Simulation summary

r2SCAN meta-GGA run on InS (Fm-3m), partner: SrTiO3(001), face: (1 0 0) finished: work of adhesion to the (001) face of SrTiO3 calculated with the r²SCAN meta-GGA = 0.77 J m-2, r2SCAN adhesion-to-cohesion ratio on the (001) surface of SrTiO3 = 1.34